Simulation summary

DFT (r2SCAN) gives a Zn atom (bonded to 3 O; to 4 O without the defect; 2.34 Å from the defect) at an O vacancy holding one H (charge +1; as H on metal; the missing O was bonded to 1 In, 1 Ga and 1 Zn; nearest metals Ga at 1.5 Å, Zn at 2.4 Å, In at 3.3 Å, Zn at 3.4 Å and Zn at 3.4 Å) in amorphous InGaZnO4 of low density (5.24 g/cm³) (remark: such values missed their lab check; a learned potential made the glass) a ⁶⁷Zn NQCC (C_Q) of 50.7 MHz and an asymmetry η_Q of the quadrupole coupling tensor of 0.20. LAK on r2SCAN geometries predicts that a Zn atom (bonded to 4 O; 3.27 Å from the defect) at an O vacancy holding two H (charge +2; as one H on metal and a hydroxyl; the missing O was bonded to 1 Ga and 2 Zn; nearest metals Ga at 1.8 Å, Zn at 1.9 Å, Zn at 2.9 Å, Ga at 3.3 Å and Zn at 3.4 Å) in amorphous In-Ga-Zn-O (In:Ga:Zn = 1:1:4) (remark: such values missed their lab check; a learned potential made the glass) has a ⁶⁷Zn NQCC (C_Q) of 26.6 MHz.